Calculated properties

SiH(0001) [P-3m1], top layer H, then Si | r²SCAN+rVV10 | specific surface energy 0.08 J/m²
ErZnAl [P63/mmc], (10-12) surface, ending in ZnAl over 2 Er | r2SCAN meta-GGA | specific surface energy 1.18 J/m²
BaMgF4 [Cmc21], (110) surface, ending in F over Mg | r2SCAN meta-GGA | specific surface energy 0.70 J/m²
GdCuO2 [P63/mmc], (10-10) surface, ending in CuO2 over 2 Gd | r2SCAN meta-GGA | specific surface energy 0.81 J/m²
Ga3PdRu2(001) [Cmmm], top layer half a layer of Ga, then Ru2Pd | r2SCAN meta-GGA | specific surface energy 2.09 J/m²
Sn4Mn4La3(001) [Immm], top layer half a layer of LaSn2, then La | r2SCAN meta-GGA | specific surface energy 1.15 J/m²
VMg4N4(010) [P-1], top layer Mg, then Mg and 2 N | r2SCAN meta-GGA | specific surface energy 1.04 J/m²
Bi2TiZr3(101) [Immm], top layer half a layer of Ti, then Zr | r2SCAN meta-GGA | specific surface energy 1.44 J/m²
CdI2-type GeI2(10-10) [P-3m1], top layer I, then Ge | r²SCAN+rVV10 | specific surface energy 0.25 J/m²
Sn3Te2Se [P-3m1], (10-10) surface, ending in half a plane of SnSe over SnTe | r²SCAN+rVV10 | specific surface energy 0.40 J/m²
V2Sr3H2O5(101) [Immm], top layer half a layer of Sr, then H, Sr and O | r2SCAN meta-GGA | specific surface energy 1.18 J/m²
Cd3BeTe4 [I-42m], (001) surface, ending in half a plane of Cd over 2 Te | r²SCAN+rVV10 | specific surface energy 0.54 J/m²
AlNd2Ge6(001) [C2/m], top layer 4 Ge, then Al | r2SCAN meta-GGA | specific surface energy 0.93 J/m²
Ca3N2(10-11) [R-3c], top layer Ca, then N, Ca and N | r2SCAN meta-GGA | specific surface energy 1.30 J/m²
Al2Ni6Tm3(211) [Im-3m], top layer half a layer of Al, then Tm | r2SCAN meta-GGA | specific surface energy 1.94 J/m²
Ti3Si(001) [P42/n], top layer Si (out of TiSi), then Ti (out of TiSi) and Ti | r2SCAN meta-GGA | specific surface energy 2.17 J/m²